DFT results

- Pt4Sn (space group I4/m): DFT (r2SCAN) average volume per atom 16 A^3/atom
- Cu2HgSnS4 (copper mercury tin sulfide) (space group I-42m), uniaxially strained by -2.4% along [100]: DFT-PBEsol softest optical mode frequency at q = 0 (negative if unstable) 43.95 cm-1
- Hf4InSnN2 (hafnium indium tin nitride) (space group P-6m2): PET-OMat-S (machine-learned potential) bulk elastic modulus 144 GPa
- MgAs4 (magnesium arsenide) (space group P21/c): DFT (r2SCAN) computed VBM–CBM gap 0.4 eV
- Cs2NaGaI4 (cesium sodium gallium iodide) (space group P2/m): DFT (r2SCAN) ⟨d⟩ from the Cs site to its 6 NNs 3.818 angstrom
- intermetallic Ti2NbV2Fe (space group C2/m), (100)-plane biaxial strain: -4.5%, cell clamped out of plane: PET-OMat-S (machine-learned potential) strain energy 75.94 meV atom⁻¹, direction-averaged in-plane stress σip (positive for tension) -19.62 GPa
- Au3TaTe4 (space group P-43m): MVS reciprocal of the direction-averaged inverse hole effective mass 0.376 m₀
- Ag3C3N3TeS2 (space group Cm): DFT (LDA) average volume per atom 23 A^3/atom
- ordered Sn0.5Ge0.4Si0.1 (space group R3m): PBEsol+D3(BJ) average volume per atom 28 A^3/atom
- BeLi2SiTe4 (space group I-4), P = 6 GPa: DFT (r2SCAN) volume change -12.74 %
- HfBa2OS3 (space group Immm): hybrid DFT (HSE06) softest optical mode frequency at q = 0 (negative if unstable) 11.29 cm-1
- AgInCl4 (silver indium chloride) (space group I-4), P = 1.5 GPa: DFT (r2SCAN) cell parameter a 5.358 angstrom, mass density 3.743 g cm⁻³, ⟨dNN⟩ 2.406 angstrom, shortest In–neighbor distance in the first coordination shell 2.378 angstrom, distance from indium to the furthest atom in its first coordination sphere 2.378 angstrom, volume change -11.20 %